## amorphous Al2O3 with 7.2 F atoms/nm², surface Al atom (bonded to F, H and 4 O; 1.8 Å below the adsorbate-free surface's top heavy atom) beside intact adsorbed SiHMe3, at a coverage of 0.90/nm²
HSE06 ΔSCF on r2SCAN+rVV10 geometries results
remark: its lab check passed, but had no case like this; one small patch, and a learned potential made the glass; the surface is metastable, as it has a lower form; its calibration, in a metal, may not carry over
Al 2p3/2 binding energy (referenced to the vacuum level of the adsorbate-free surface, calibrated to one measured line): 81.67 eV